DFT results

## CsRbPdGe2 (space group Pmma), (102) surface
r2SCAN+rVV10 results
WF: 2.17 eV

## Ti2FeCo3GaGe (space group P3m1), (11-20) surface
DFT (r2SCAN) results
WF: 4.71 eV